LaY3Zn3Ga in R3m | DFT-LDA (remark: doubtful: it includes the strain energy of another functional's geometry) | alloy formation enthalpy from the R-3m parent compounds La4Zn3Ga and Y4Zn3Ga: 21.95 meV per atom